DFT results

Ag6 Cu2 Ti1 (Immm) by HSE06 (remark: doubtful: it includes the strain energy of another functional's geometry) → E$_{mix}$ (ref. TiCu$_8$ and TiAg$_8$, both I4/mmm) 35.55 meV per atom